{"compound": "Cu", "space_group": "Fm-3m", "system": "P–P solute pair (both atoms on Cu lattice sites), supercell size: 108 sites", "method": "r2SCAN meta-GGA", "remark": "not checked against measurements; the two sharing one site, which wasn't tried, may be lower; only an order of magnitude, with no vibrational entropy", "common logarithm of the equilibrium pair formation constant at 100 °C (pairs over the product of unbound solutes, each normalised per host atom, at infinite dilution)": 0.8, "common logarithm of the equilibrium pair formation constant at 400 °C (pairs over the product of unbound solutes, each normalised per host atom, at infinite dilution)": 0.7}